Q: What does r²SCAN+U+rVV10 shifted to the HSE06 gap give for RbBiCrI6 [C2]?
A: The n(589 nm) at 16° from c is 2.13, the refractive index at 589 nm for light polarized at 14° to b is 2.22 and the principal refractive index at 589 nm (24° from a) is 2.23.

Q: What does r²SCAN shifted to the HSE06 gap give for CaGeP2 [C2/c, #15]?
A: The refractive index along c* at a wavelength of 589 nm is 3.45, the refractive index at 589 nm for light polarized along a is 3.85 and the RI at 589 nm (along b) is 3.86.

Task: estimate the r²SCAN+U shifted to the HSE06 gap result for Fe2O(BO3) [Pmc21, #26].
Answer: refractive index at 589 nm for light polarized along a 1.43, RI at 589 nm (along b) 2.18 and index of refraction for c-polarized light (589 nm) 1.95

Q: What does r²SCAN shifted to the HSE06 gap give for RbTlPbF6 [P312, #149]?
A: The n⊥c (λ = 589 nm) is 1.61 and the index of refraction for c-polarized light (589 nm) is 1.53.

Q: What does r²SCAN shifted to the HSE06 gap give for Ca2Ti3O8 [P63mc, #186]?
A: The n⊥c (λ = 589 nm) is 2.20 and the index of refraction for c-polarized light (589 nm) is 1.98.

Task: estimate the r²SCAN+rVV10 shifted to the HSE06 gap result for Tl3BiPu2Te6 [C2/m, #12].
Answer: principal refractive index at 589 nm (52° from a) 4.26, RI at 589 nm (along b) 4.34 and n(589 nm) at 33° from c 4.36

Task: estimate the r²SCAN+rVV10 shifted to the HSE06 gap result for ruthenium tetrabromide [P2/m, #10].
Answer: n(589 nm) at 44° from c 3.21, RI at 589 nm (along b) 2.51 and principal refractive index at 589 nm (42° from a) 2.61

Task: estimate the r²SCAN+rVV10 shifted to the HSE06 gap result for Sn3Te2Cl2 [C2/m, #12].
Answer: n(589 nm) at 41° from c 3.33, RI at 589 nm (along b) 4.14 and principal refractive index at 589 nm (48° from a) 5.32

Q: What does r²SCAN+rVV10 shifted to the HSE06 gap give for CH6O8P2Pu [P21/c]?
A: The RI at 589 nm (along b) is 1.78, the principal refractive index at 589 nm (37° from a) is 1.80 and the n(589 nm) at 51° from c is 1.81.

Q: What does r²SCAN+rVV10 shifted to the HSE06 gap give for Ba2AsI [R-3m]?
A: The n⊥c (λ = 589 nm) is 2.76 and the index of refraction for c-polarized light (589 nm) is 2.73.

Task: estimate the r²SCAN shifted to the HSE06 gap result for CaRhIrO6 [P-31c, #163].
Answer: n⊥c (λ = 589 nm) 1.66 and index of refraction for c-polarized light (589 nm) 1.80

Q: What does r²SCAN shifted to the HSE06 gap give for Mg2AsN3 [Cmc21]?
A: The refractive index at 589 nm for light polarized along a is 2.11, the RI at 589 nm (along b) is 2.09 and the index of refraction for c-polarized light (589 nm) is 2.13.

Q: What does r²SCAN shifted to the HSE06 gap give for CuAsS2 [Pna21, #33]?
A: The refractive index at 589 nm for light polarized along a is 3.89, the RI at 589 nm (along b) is 3.31 and the index of refraction for c-polarized light (589 nm) is 3.48.

Q: What does r²SCAN+rVV10 shifted to the HSE06 gap give for C30H36Br2N2O4 [P-1, #2]?
A: The principal refractive index at 589 nm (45° from a) is 1.58, the refractive index at 589 nm for light polarized at 40° to b is 2.02 and the principal refractive index at 589 nm (47° from a) is 2.14.

Task: estimate the r²SCAN shifted to the HSE06 gap result for Ca2CmO4 [Pbam].
Answer: refractive index at 589 nm for light polarized along a 2.22, RI at 589 nm (along b) 2.70 and index of refraction for c-polarized light (589 nm) 2.26

Task: estimate the r²SCAN+rVV10 shifted to the HSE06 gap result for BaCdOTe [P63mc, #186].
Answer: n⊥c (λ = 589 nm) 2.57 and index of refraction for c-polarized light (589 nm) 2.35

Task: estimate the r²SCAN+rVV10 shifted to the HSE06 gap result for Rb2Ca(SeO3)2 [R-3m, #166].
Answer: n⊥c (λ = 589 nm) 1.65 and index of refraction for c-polarized light (589 nm) 1.53

Q: What does r²SCAN+rVV10 shifted to the HSE06 gap give for BiCmTe3 [R3m, #160]?
A: The n⊥c (λ = 589 nm) is 4.88 and the index of refraction for c-polarized light (589 nm) is 4.73.

Q: What does r²SCAN+rVV10 shifted to the HSE06 gap give for Be(BH4)2 [C2/c, #15]?
A: The n(589 nm) nearly ⊥ bc is 1.60, the RI at 589 nm (along b) is 1.66 and the n(589 nm) at 3° from c is 1.70.

Q: What does r²SCAN+rVV10 shifted to the HSE06 gap give for K3Y2ScS6 [C2/m, #12]?
A: The refractive index along c* at a wavelength of 589 nm is 2.19, the RI at 589 nm (along b) is 2.33 and the refractive index at 589 nm for light polarized along a is 2.33.

Task: estimate the r²SCAN+rVV10 shifted to the HSE06 gap result for Zr3TeI7 [P3m1].
Answer: n⊥c (λ = 589 nm) 3.12 and index of refraction for c-polarized light (589 nm) 2.15

Task: estimate the r²SCAN shifted to the HSE06 gap result for scandium oxide [R-3c, #167].
Answer: n⊥c (λ = 589 nm) 2.05 and index of refraction for c-polarized light (589 nm) 1.98
As measured, Sc2O3 (Ia-3) has a refractive index of 1.91 and a refractive index of 1.88 (at 550 nm).

Task: estimate the r²SCAN+rVV10 shifted to the HSE06 gap result for RbZnIn2Br5 [I4/mcm, #140].
Answer: n⊥c (λ = 589 nm) 2.34 and index of refraction for c-polarized light (589 nm) 2.24

Q: What does r²SCAN+rVV10 shifted to the HSE06 gap give for InSe3 [P1, #1]?
A: The principal refractive index at 589 nm (25° from a) is 3.24, the refractive index at 589 nm for light polarized at 8° to b is 3.41 and the n(589 nm) at 36° from c is 3.83.